| formula | system | functional | remark | result |
|---|---|---|---|---|
| HCOO adsorbed on the Ir(111) surface precovered with 7.8 × 10^14 Cl atoms/cm² | lateral cell area: 1.03 nm² | optB88-vdW//rev-vdW-DF2 | the same calculation in rev-vdW-DF2 missed its lab check on clean surfaces; the search may have missed a lower arrangement of the layer | formation energy referenced to gas-phase H$_2$O, CH$_4$ and H$_2$ 1.81 eV; change in E$_{ads}$ with respect to the pristine surface (positive = less strongly bound) 0.82 eV |
| Si vacancy near the 4H-SiC/nitrided SiO$_2$ interface, polar faces | 0.6 Å into the 4H-SiC from interface 1, the Si face, (0001), of 4H-SiC against nitrided SiO2, at a site bonded to 3 C + 1 N, Fermi level at the VBM of 4H-SiC, against Si | r²SCAN | one site in one model; a broken-symmetry spin state; not checked against measurements | formation energy of the defect with charge q = -1 8.95 eV |
| CHCHCCHC on the Al-terminated (100) surface of NiAl | - | RPBE//rev-vdW-DF2 | the same calculation in rev-vdW-DF2 missed its lab check | energy of formation from CH$_4$(g) and H$_2$(g) 6.59 eV |
| NH2NH adsorbed on Ru(0001) precovered with 1.9 (MeCp) per nm² | 1.59 nm² cell | r2SCAN+rVV10//rev-vdW-DF2 | the same calculation in rev-vdW-DF2 missed its lab check on clean surfaces | energy of formation from NH$_3$(g) and H$_2$(g) 0.45 eV |
| SiH$_3$SiH$_2$ on the Si-terminated tetragonal MoSi$_2$(112) surface at an initial F coverage of 16.9 atoms/nm² | lateral cell area: 1.24 nm² | r2SCAN+rVV10//rev-vdW-DF2 | the same calculation in rev-vdW-DF2 missed its lab check on clean surfaces; the surface itself rearranges; the layer rearranges into a higher form than its reference, and a lower one may exist; the layer has a lower arrangement that the search missed; may include a further rebuilding of the surface | energy of formation from SiH$_4$(g) and H$_2$(g) 0.28 eV; change in E$_{ads}$ with respect to the pristine surface (positive = less strongly bound) 1.24 eV |
| BH$_2$ adsorbed on a (211) rhodium surface already carrying 1.7 acetylacetonate groups per square nanometer | 1.78 nm² cell, acac: acetylacetonate | rev-vdW-DF2 | this method missed its lab check on clean surfaces; an adsorbed state may be short-lived | energy of formation from BH$_3$(g) and H$_2$(g) -2.54 eV |
| adsorbed CH$_3$CHCH on Al/Ru-terminated RuAl(110) | - | optB88-vdW//rev-vdW-DF2 | the same calculation in rev-vdW-DF2 missed its lab check; some starts fell apart, so it may be short-lived | energy of formation from CH$_4$(g) and H$_2$(g) 1.95 eV |
| one N atom replacing one O atom in amorphous In-Zn oxide (In:Zn atomic ratio 1:2) | at an O site that in the defect-free host had Zn at 1.94 Å, In at 2.17 Å, In at 2.17 Å and Zn at 2.32 Å, electron chemical potential at the CBM, atoms exchanged with ½N$_2$ and ½O$_2$ | r²SCAN | a learned potential made the glass; not checked against measurements, and a related check on crystals missed; one site in one model; includes a lasting rearrangement of the glass | formation energy at charge +1 5.43 eV; formation energy at charge -1 4.47 eV |
| HfCpCl adsorbed on Hf/N-terminated HfN(100) | - | rev-vdW-DF2 | this method missed its lab check | E$_{form}$ using solid Hf and CH$_4$, HCl and H$_2$ gases as references 1.95 eV |
| interstitial O near the a-ZrO$_2$/a-Al$_2$O$_3$ interface | 0.2 Å into the amorphous Al2O3 from interface 2, bonded to 1 Al + 1 O + 2 Zr at charge 0, bonded to 1 Al + 2 Zr at charge -2, Fermi level at the VBM of amorphous ZrO2, against O2 molecules | r²SCAN | one site in one model; not checked against measurements | formation energy of the defect with charge q = 0 0.61 eV; formation energy of the defect with charge q = -1 2.05 eV |
| tungsten on the indium site near the interface of a-HfO$_2$ on a-In$_3$GaZn$_2$O$_8$ | 0.7 Å into the amorphous In3GaZn2O8 from interface 2, at a site bonded to 6 O, Fermi level at the VBM of amorphous In3GaZn2O8, against bcc W and tetragonal In | r²SCAN | one site in one model; not converged with the cell's size; not checked against measurements | formation energy of the defect with charge q = +2 -3.22 eV |
| V_Ga near the interface of pseudomorphic Al$_{0.5}$Ga$_{0.5}$N on GaN(0001) | 4.1 Å into the Al0.5Ga0.5N from interface 1, the Ga face, (0001), of GaN against Al0.5Ga0.5N, at a site bonded to 4 N, Fermi level at the VBM of GaN, against α-Ga | HSE06 | one site in one model; the defect moves or rebonds away from this site; a hybrid's energy for a metal is a doubtful reference; not checked against measurements | formation energy of the defect with charge q = +3 5.78 eV; formation energy of the defect with charge q = +2 6.80 eV |
| CH$_2$C(CH$_2$)NCHC on Si-terminated NiSi$_2$(111) with 15.6 preadsorbed Si atoms per nm² | lateral cell area: 1.15 nm² | optB88-vdW//rev-vdW-DF2 | the same calculation in rev-vdW-DF2 missed its lab check on clean surfaces; the surface itself rearranges | formation energy referenced to gas-phase CH$_4$, NH$_3$ and H$_2$ 6.39 eV; change in E$_{ads}$ with respect to the pristine surface (positive = less strongly bound) 0.42 eV |
| additional N adatom on Al/Sc-terminated Al$_3$Sc(111) already covered with 12.1 N per nm² | lateral cell area: 1.16 nm² | r2SCAN+rVV10//rev-vdW-DF2 | the same calculation in rev-vdW-DF2 missed its lab check on clean surfaces; the surface itself rearranges; the layer rearranges into a lower form than its reference; the layer has a lower arrangement that the search missed; may include a further rebuilding of the surface | energy of formation from NH$_3$(g) and H$_2$(g) -1.76 eV; change in E$_{ads}$ with respect to the pristine surface (positive = less strongly bound) -1.52 eV |
| SiI2OC(CH3)(CHC(CH3)(O)) adsorbed on Ni/Si-terminated NiSi(010) (axes b < a < c) | - | optB88-vdW//rev-vdW-DF2 | the same calculation in rev-vdW-DF2 missed its lab check | E$_{form}$ relative to CH$_4$, H$_2$O, SiH$_4$, HI and H$_2$ gases -0.05 eV |
| interstitial O near the interface of SiO$_2$ on the polar faces of Al$_{0.25}$Ga$_{0.75}$N | 5.1 Å into the Al0.25Ga0.75N from interface 2, the N face, (000-1), of Al0.25Ga0.75N against SiO2, bonded to 2 Al + 2 Ga at charge +2, bonded to 3 Al at charge -2, Fermi level at the VBM of Al0.25Ga0.75N, against O2 molecules | HISS | one site in one model; not checked against measurements | formation energy of the defect with charge q = 0 0.73 eV; formation energy of the defect with charge q = -1 4.33 eV |
| interstitial N$_2$ in amorphous InGaZnO_x (In:Ga:Zn = 3:1:2) | void-adjacent site where it sits as molecular N$_2$ in charge state 0, neither N bonded to a metal, E$_F$ at the CBM, relative to N$_2$ gas | DD-PBE0 | a learned potential made the glass; not checked against measurements; without dispersion; one site in one model | formation energy at charge 0 0.14 eV |
| CCHCH$_2$CHCCHCO* on Pt(111) | - | optB88-vdW//rev-vdW-DF2 | the same calculation in rev-vdW-DF2 missed its lab check | formation energy referenced to gas-phase CH$_4$, H$_2$O and H$_2$ 7.03 eV |
| interstitial F in amorphous In-Zn oxide (In:Zn = 2:1) | at a site where it rests at charge -1 as a fluoride ion, with F bonded to Zn at 2.07 Å, In at 2.18 Å, In at 2.47 Å, Fermi level at the conduction band minimum, against ½F2 | DD-PBE0 | a learned potential made the glass; not checked against measurements; one site in one model | formation energy at charge -1 -3.19 eV |
| V_O near the a-HfO$_2$/1L-WSe$_2$ interface | in a-HfO$_2$, 4.6 Å from interface 1, site bonded to 4 Hf, E$_F$ at the monolayer WSe$_2$ VBM, referenced to molecular O$_2$ | HISS | one site in one model; a lower structure may be missing; not checked against measurements | formation energy of the defect with charge q = +2 2.77 eV |
| SiCH3 adsorbed on the ScSi (010) face terminated by scandium and silicon (c axis shortest, b axis longest) | - | rev-vdW-DF2 | this method missed its lab check | formation energy referenced to gas-phase CH$_4$, SiH$_4$ and H$_2$ -0.16 eV |
| V_O near the Al$_2$O$_3$/Si(001) interface | 0.5 Å into the amorphous Al2O3 from interface 2, the lower (001) face of Si against Al2O3, at a site bonded to 1 Al + 1 Si, Fermi level at the VBM of Si, against O2 molecules | HSE06 | one site in one model; not checked against measurements | formation energy of the defect with charge q = 0 4.81 eV |
| one F atom replacing one O atom in amorphous Ga-Zn oxide (Ga:Zn atomic ratio 1:2) | averaged over sites, E$_F$ = CBM, ½F$_2$ and ½O$_2$ references | HSE06 (relaxed in HSE06) | a learned potential made the glass; not checked against measurements; some of its traps are shallow in r2SCAN, and may ionise in a larger cell | formation energy at charge -1 0.23 eV |
| SiH3SiH2 adsorbed on Ru/Si-terminated CsCl-type RuSi(110) precovered with 6.2 CO per nm² | 0.97 nm² cell | r2SCAN+rVV10//rev-vdW-DF2 | the same calculation in rev-vdW-DF2 missed its lab check on clean surfaces | energy of formation from SiH$_4$(g) and H$_2$(g) -1.33 eV |
| interstitial H near the interface of Al2O3 on As-terminated GaAs(001) | 4.4 Å into the amorphous Al2O3 from interface 1, the upper As-terminated (001) face of GaAs against Al2O3, bonded to 1 O at charge +1, bonded to 1 Al at charge -1, Fermi level at the VBM of GaAs, against H2 molecules | r²SCAN | one site in one model; its depth differs with its charge; not checked against measurements | formation energy of the defect with charge q = -1 0.35 eV |
| N on O's site near the interface of amorphous Al2O3 on amorphous InGaZnO4 | 5.2 Å into the amorphous Al2O3 from interface 2, at a site bonded to 3 Al, Fermi level at the VBM of amorphous InGaZnO4, against N2 molecules and O2 molecules | HISS | one site in one model; a nearby site is lower; a lower state of another sort isn't counted; includes a wider rearrangement of the stack; not converged with the cell's size; an unsure charge correction; not checked against measurements | formation energy of the defect with charge q = +4 -5.36 eV |
| cyclo[CCCHCHCH]/θ-CuAl$_2$(101), Al/Cu termination | - | r2SCAN+rVV10//rev-vdW-DF2 | the same calculation in rev-vdW-DF2 missed its lab check | energy of formation from CH$_4$(g) and H$_2$(g) 6.92 eV |
| O interstitial near the amorphous HfO$_2$/monolayer MoS$_2$ interface | 0.1 Å into the monolayer MoS2 from interface 2, bonded to 3 Hf at charge +2, bonded to 3 Hf at charge -2, Fermi level at the VBM of monolayer MoS2, against O2 molecules | HISS | one site in one model; includes a wider rearrangement of the stack; the defect moves or rebonds away from this site; not checked against measurements | formation energy of the defect with charge q = +1 -0.72 eV; formation energy of the defect with charge q = 0 -0.60 eV |
| Al(CH$_3$)Br adsorbed on the ZrAl$_3$(110) surface, D0₂₃ structure, Al-terminated | - | optB88-vdW//rev-vdW-DF2 | the same calculation in rev-vdW-DF2 missed its lab check | E$_{form}$ using solid Al and HBr, CH$_4$ and H$_2$ gases as references -1.83 eV |
| nitrogen on the oxygen site near the interface of a-SiO$_2$ on a-InGaZnO$_4$ | 0.8 Å into the amorphous InGaZnO4 from interface 1, at a site bonded to 1 Ga + 1 In + 1 Si, Fermi level at the VBM of amorphous InGaZnO4, against N2 molecules and O2 molecules | HSE06 | one site in one model; includes a wider rearrangement of the stack; not converged with the cell's size; not checked against measurements | formation energy of the defect with charge q = +3 -1.65 eV; formation energy of the defect with charge q = +2 0.86 eV |
| P vacancy near the Al$_2$O$_3$/In-terminated InP(001) interface | 1.9 Å into the InP from interface 2, the lower cation-terminated (001) face of InP against Al2O3, at a site bonded to 4 In, Fermi level at the VBM of InP, against black P | HSE06 | one site in one model; the defect moves or rebonds away from this site; includes a wider rearrangement of the stack; not checked against measurements | formation energy of the defect with charge q = +3 -1.94 eV; formation energy of the defect with charge q = +2 -0.82 eV; formation energy of the defect with charge q = +1 0.15 eV |
| CoCl/Si-terminated CoSi$_2$(111) with an H precoverage of 10.8 nm⁻² | lateral cell area: 1.12 nm² | optB88-vdW//rev-vdW-DF2 | the same calculation in rev-vdW-DF2 missed its lab check on clean surfaces | ΔE$_f$ (vs. Co(s), HCl(g), H$_2$(g)) -1.13 eV; change in E$_{ads}$ with respect to the pristine surface (positive = less strongly bound) 0.05 eV |